DFT results

formula & symmetry & system & functional & density of electronic states g(E) within roughly 0.2 eV on either side of the Fermi level [states/eV per atom] & strain energy per atom [meV/atom] & mean in-plane stress (negative in compression) [GPa] \\
\hline
Al3Co2Cu & P4/mmm & ε_biax = +1.5% in the (100) plane & r²SCAN+rVV10 & 0.383 & 4.780 & 4.330 \\